Within r2SCAN+rVV10, tetrakis(dimethylamido)hafnium adsorbed on a full inhibitor layer of trichloro(propyl)silane (bound by Si(nPr)Cl3 + H* → SiC3H7Cl2* + HCl; 2.6 per nm²) on a-Si₃N₄ with 4.3 NH₂/nm² and 4.3 NH/nm² (1.16 nm² supercell) (remark: one patch of a glass that a learned potential made; the slab has a lower form) is found to have a d(H_mol···Cl_inh), shortest of 2.69 Å, a Hf height of the precursor above the pristine layer's top heavy atom of 1.5 Å and a sum of the Bader net atomic charges over the adsorbed molecule of 0.01 e.